Computed values

Mn3NiAs (space group P-4m2) | DFT-PBEsol (remark: doubtful) | N(E) within ~0.4 eV of E_F 0.902 states/eV per atom | maximum zone-centre vibrational frequency of the computational cell 306.4 cm^-1 | maximum site-projected spin moment 2.811 μ_B
tetragonal palladium(II) sulfide (space group P42/mmc) | TM | calculated E_g 0.00 eV; vs measured: PdS (P42/m): band gap = 1.6 eV (approximate, n-type)